1. monoclinic ordered Cd0.25Mg0.75S (space group Cm): WC formation energy per atom -1.25 eV atom⁻¹
2. cadmium bromide, two-dimensional crystal, bilayer, 180° twist, Br on top of Br: r2SCAN+D3(BJ) binding energy per unit area between the two layers 0.117 J/m²
3. WTe2, sheet, two layers, turned 180°, Te over a hollow: r²SCAN electron affinity (EA) 3.61 eV
4. VS2, sheet, two layers, parallel, S over V: PBE+D3(BJ) D(E) averaged from about 0.2 eV below to about 0.2 eV above E_F 0.396 states/eV per atom, spin polarisation in the vicinity of the Fermi level -27.38 %, largest local spin magnetic moment μ_spin 0.817 Bohr magnetons, binding energy per unit area between the two layers 0.560 J/m²